Computed values

Crystal	Space group	Functional	Result	experimental value
LiHCl2	No. 8	r2SCAN+rVV10	electron mass within layers 0.61 m_e; electron density of states mass 0.52 m_e; effective density of conduction states at 300 K 9.3e+18 per cm³; distance to the next conduction band 1.97 eV; hole mass 1.6 m_e; hole mass within layers 4.3 m_e	-
ZrTiIr2Bi2	Pm	DFT-r2SCAN	electrons per atom (filled shells, Zr 4d) 3.0; band centre from the valence band top (filled shells, Zr 4d) -2.21 eV; electrons per atom (filled shells, Ti 3d) 2.8; band centre from the valence band top (filled shells, Ti 3d) -1.61 eV; electrons per atom (filled shells, Ir 5d) 8.1; band centre from the valence band top (filled shells, Ir 5d) -2.75 eV	-
CrPS4	No. 12	r2SCAN+rVV10	shear modulus 21.1 GPa; Young's modulus 52.0 GPa; Poisson ratio 0.23; density 2.89 g/cm³; hydrostatic bulk modulus 25.2 GPa; universal anisotropy index 4.1	CrPS4 (C2): density 2.88 g/cm³ (directly measured density)
Na2MgMnO4	P2/m	r2SCAN+U	field gradient Vzz (Mg) 1.45 ×10²¹ V/m²; field gradient's asymmetry (Mg) 0.16; quadrupole coupling size (Mg) 6.99 MHz; highest NQR line (Mg) 2.09 MHz; field gradient Vzz (Mn) -6.92 ×10²¹ V/m²; field gradient's asymmetry (Mn) 0.31	-